Computed values

When amorphous Si28Ge20Sb18Se34 is calculated with r²SCAN with HSE06's shift (remark: a learned potential made the glass; this method missed its lab check), the real part of the refractive index at 1550 nm is 3.492.
We ran r²SCAN with HSE06's shift on a-Ge–Sb–Te (17 at.% Ge, 33 at.% Sb and 50 at.% Te) (remark: a learned potential made the glass) and found that its real part of the refractive index at 1550 nm is 5.088.